First-principles data

According to DFT-r2SCAN, ZnCdSnO4 (Pmc2_1, no. 26) has a formation energy per atom of -1.6 eV atom⁻¹. According to PBEsol+D3, Na2ZnSnO4 (C2/m) (remark: doubtful: it includes the strain energy of another functional's geometry) has a formation energy per atom of -1.8 eV atom⁻¹. As measured, GdAlO3 (perovskite, Pnma) has a formation enthalpy of -1785 kJ/mol (298 K). At the DFT-PBE level, gadolinium orthoaluminate (R-3c, no. 167) shows a formation energy per atom of -3.3 eV atom⁻¹. At the PBE+D4 level, BaCd2P2 (P-3m1, no. 164) (remark: doubtful: it includes the strain energy of another functional's geometry) shows a formation energy per atom of -0.6 eV atom⁻¹. According to PET-MAD-S 1.6+D3(BJ) (machine-learned potential), ordered BiSbSe1.5TeS0.5 (Cm, no. 8) has a formation energy per atom of -0.3 eV atom⁻¹. According to DFT-PBE, Zn3S2Se (Cm, no. 8) has a formation energy per atom of -0.8 eV atom⁻¹. Experimentally, SiC (P63mc) has a formation enthalpy of -66.6 kJ/mol (4H). According to AM05, 4H-carborundum (P6_3mc, no. 186) (remark: doubtful: it includes the strain energy of another functional's geometry) has a formation energy per atom of -0.3 eV atom⁻¹. At the optB86b-vdW level, Hf5Zr2N7 (R-3m, no. 166) (remark: doubtful: it includes the strain energy of another functional's geometry) shows a formation energy per atom of -2.0 eV atom⁻¹. According to LAK, HfNbTa4Si12 (I222, no. 23) (remark: doubtful: it includes the strain energy of another functional's geometry) has a formation energy per atom of -0.4 eV atom⁻¹. According to DFT-r2SCAN, ordered PbTe0.125S0.125Se0.75 (P2/m, no. 10) has a formation energy per atom of -0.6 eV atom⁻¹. According to PBE+D3(BJ), a free-standing 2D crystal of MoReS4 (C2/m, no. 12) (1L) has a formation energy per atom of -0.6 eV atom⁻¹. At the MACE-MPA-0 (machine-learned potential) level, GeTi2SnO8 (R3m) shows a formation energy per atom of -2.4 eV atom⁻¹. At the DFT-PBEsol level, InGaScAlO6 (Cm, no. 8) shows a formation energy per atom of -2.5 eV atom⁻¹. According to MACE-MPA-0+D3(BJ) (machine-learned potential), ordered Sn0.5Si0.5C (P6_3mc, no. 186) has a formation energy per atom of 0.3 eV atom⁻¹. According to PET-OMat-S (machine-learned potential), rhombohedral caesium germanium chloride has a formation energy per atom of -1.5 eV atom⁻¹. At the DFT-r2SCAN level, ordered Ta0.5Nb0.5Al3 (C2/m, no. 12) (remark: doubtful: it includes the strain energy of another functional's geometry) shows a formation energy per atom of -0.4 eV atom⁻¹.